r²SCAN gives BaSr2Au4 in No. 71 a volume-normalised absorption cross-section of a small spherical particle in water over 400–700 nm of 28 μm²/μm³ and a volume-normalised absorption cross-section of a small spherical particle in water over 700–1350 nm of 10 μm²/μm³.
r²SCAN+rVV10 gives La4Sb2N in No. 139 a volume-normalised absorption cross-section of a small spherical particle in water over 400–700 nm of 14 μm²/μm³ and a volume-normalised absorption cross-section of a small spherical particle in water over 700–1350 nm of 13 μm²/μm³.
r²SCAN predicts that Cs2In3 in No. 139 has a volume-normalised absorption cross-section of a small spherical particle in water over 400–700 nm of 18 μm²/μm³ and a volume-normalised absorption cross-section of a small spherical particle in water over 700–1350 nm of 3.0 μm²/μm³.
r²SCAN+rVV10 predicts that La4SI5 in No. 12 has a volume-normalised absorption cross-section of a small spherical particle in water over 400–700 nm of 22 μm²/μm³ and a volume-normalised absorption cross-section of a small spherical particle in water over 700–1350 nm of 12 μm²/μm³.
r²SCAN predicts that Ca3Rh4Ga2 in No. 12 has a volume-normalised absorption cross-section of a small spherical particle in water over 400–700 nm of 16 μm²/μm³ and a volume-normalised absorption cross-section of a small spherical particle in water over 700–1350 nm of 5.5 μm²/μm³.
r²SCAN predicts that HfBe2 in No. 191 has a volume-normalised absorption cross-section of a small spherical particle in water over 400–700 nm of 28 μm²/μm³ and a volume-normalised absorption cross-section of a small spherical particle in water over 700–1350 nm of 5.4 μm²/μm³.
r²SCAN predicts that La2TaPt4Ge3 in P-4m2 has a volume-normalised absorption cross-section of a small spherical particle in water over 400–700 nm of 12 μm²/μm³ and a volume-normalised absorption cross-section of a small spherical particle in water over 700–1350 nm of 6.8 μm²/μm³.
r²SCAN gives ZrTa2Pd9 in No. 139 a volume-normalised absorption cross-section of a small spherical particle in water over 400–700 nm of 7.0 μm²/μm³ and a volume-normalised absorption cross-section of a small spherical particle in water over 700–1350 nm of 3.5 μm²/μm³.
r²SCAN predicts that DyRu3B2 in No. 191 has a volume-normalised absorption cross-section of a small spherical particle in water over 400–700 nm of 17 μm²/μm³ and a volume-normalised absorption cross-section of a small spherical particle in water over 700–1350 nm of 4.5 μm²/μm³.
r²SCAN predicts that Cu6Zn8Si in R-3 has a volume-normalised absorption cross-section of a small spherical particle in water over 400–700 nm of 17 μm²/μm³ and a volume-normalised absorption cross-section of a small spherical particle in water over 700–1350 nm of 3.6 μm²/μm³.
r²SCAN predicts that HfRhCuGa in No. 216 has a volume-normalised absorption cross-section of a small spherical particle in water over 400–700 nm of 12 μm²/μm³ and a volume-normalised absorption cross-section of a small spherical particle in water over 700–1350 nm of 6.2 μm²/μm³.
r²SCAN predicts that SrMg9Al2 in No. 141 has a volume-normalised absorption cross-section of a small spherical particle in water over 400–700 nm of 8.5 μm²/μm³ and a volume-normalised absorption cross-section of a small spherical particle in water over 700–1350 nm of 2.4 μm²/μm³.
r²SCAN gives Fe7Co in No. 229 a volume-normalised absorption cross-section of a small spherical particle in water over 400–700 nm of 14 μm²/μm³ and a volume-normalised absorption cross-section of a small spherical particle in water over 700–1350 nm of 6.1 μm²/μm³.
r²SCAN predicts that Ba2Mg3AlSn4 in No. 115 has a volume-normalised absorption cross-section of a small spherical particle in water over 400–700 nm of 11 μm²/μm³ and a volume-normalised absorption cross-section of a small spherical particle in water over 700–1350 nm of 6.7 μm²/μm³.
r²SCAN predicts that La3PtZn3 in No. 44 has a volume-normalised absorption cross-section of a small spherical particle in water over 400–700 nm of 26 μm²/μm³ and a volume-normalised absorption cross-section of a small spherical particle in water over 700–1350 nm of 4.8 μm²/μm³.
r²SCAN predicts that Zr4C2PS in No. 187 has a volume-normalised absorption cross-section of a small spherical particle in water over 400–700 nm of 16 μm²/μm³ and a volume-normalised absorption cross-section of a small spherical particle in water over 700–1350 nm of 5.8 μm²/μm³.
r²SCAN gives Pd6Al2P in No. 189 a volume-normalised absorption cross-section of a small spherical particle in water over 400–700 nm of 17 μm²/μm³ and a volume-normalised absorption cross-section of a small spherical particle in water over 700–1350 nm of 6.8 μm²/μm³.
r²SCAN predicts that Ag6Al in No. 148 has a volume-normalised absorption cross-section of a small spherical particle in water over 400–700 nm of 31 μm²/μm³ and a volume-normalised absorption cross-section of a small spherical particle in water over 700–1350 nm of 1.0 μm²/μm³.
r²SCAN predicts that CaIr4B4 in P42/n has a volume-normalised absorption cross-section of a small spherical particle in water over 400–700 nm of 11 μm²/μm³ and a volume-normalised absorption cross-section of a small spherical particle in water over 700–1350 nm of 4.7 μm²/μm³.
r²SCAN predicts that Sr2NiCuAl4 in No. 38 has a volume-normalised absorption cross-section of a small spherical particle in water over 400–700 nm of 20 μm²/μm³ and a volume-normalised absorption cross-section of a small spherical particle in water over 700–1350 nm of 8.4 μm²/μm³.
r²SCAN gives rutile RuO2 a volume-normalised absorption cross-section of a small spherical particle in water over 400–700 nm of 21 μm²/μm³ and a volume-normalised absorption cross-section of a small spherical particle in water over 700–1350 nm of 8.4 μm²/μm³.
r²SCAN gives Ta6Mo in No. 166 a volume-normalised absorption cross-section of a small spherical particle in water over 400–700 nm of 15 μm²/μm³ and a volume-normalised absorption cross-section of a small spherical particle in water over 700–1350 nm of 5.2 μm²/μm³.
r²SCAN gives TiFeCoNi in Pmmm a volume-normalised absorption cross-section of a small spherical particle in water over 400–700 nm of 8.7 μm²/μm³ and a volume-normalised absorption cross-section of a small spherical particle in water over 700–1350 nm of 2.7 μm²/μm³.
r²SCAN predicts that SrIn6Sn5 in No. 71 has a volume-normalised absorption cross-section of a small spherical particle in water over 400–700 nm of 6.1 μm²/μm³ and a volume-normalised absorption cross-section of a small spherical particle in water over 700–1350 nm of 2.0 μm²/μm³.